Simulation summary

When interstitial Au in wurtzite GaN (P63mc) (charge +2, spin 1/2, about Cs symmetry, nucleus: Ga with 4 N at 1.94 to 1.96 Å, 3.24 Å from the atom with the most spin) is calculated with DFT-HSE06 (remark: the isotropic part lacks core polarization), the isotropic ⁶⁹Ga hyperfine coupling a is -5.74 MHz and the axial ⁶⁹Ga hyperfine coupling b (A∥ = a + 2b) is 0.41 MHz.